At the r2SCAN level, YMoC2 (Pnma) shows a DOS at E$_F$ of 0.33 per eV per atom. According to r2SCAN, SrSn$_8$ (I4/mmm, No. 139) has a DOS at E$_F$ of 0.56 per eV per atom.